DFT (r2SCAN) run on MnNiSb2 (P-3m1) finished: total magnetic moment per atom = 0.0 μ_B/atom
DFT (r2SCAN) run on BS4Th5 (No. 87) finished: bulk modulus = 116 GPa
Boltzmann equation in r2SCAN run on AlBaF5 (No. 19) finished: wave-like tunneling fraction of the lattice thermal conductivity at 300 K from the Boltzmann transport equation with r2SCAN = 19.07 %, lattice thermal conductivity anisotropy κ_max/κ_min at 300 K (r2SCAN) = 1.34, minimum over directions of the r2SCAN lattice thermal conductivity (LTC) at 300 K = 1.42 W m⁻¹ K⁻¹, mean fractional phonon linewidth ⟨Γ/ω⟩ at T = 300 K from r²SCAN = 2.9 %, average κ_L at 300 K (BTE, r2SCAN) = 1.62 W m⁻¹ K⁻¹
ensemble Monte Carlo (on r2SCAN's valleys corrected by HSE06) run on BeCd3S4 (No. 121) finished: average electron transit velocity for the first 50 nm traveled in a 100 kV/cm field = 1.96 10⁷ cm/s, drift velocity of electrons in an electric field of 100 kV/cm = 1.97 10⁷ cm/s